When Al6As3GaSb4 (R3m, no. 160) is calculated with SCAN (remark: doubtful: it includes the strain energy of another functional's geometry), the energy of formation is -0.33 eV per atom.
We ran r²SCAN on Cs3Au2Cl2Br3 (I4/mmm) and found that its energy of formation is -1.30 eV per atom.